r²SCAN gives fluorine diffusion in bulk face-centered cubic copper (remark: this method missed its lab check) a migration barrier of the pair of substitutional F and a vacancy on Cu sites of 1.04 eV and a migration barrier of the interstitial F of 0.21 eV.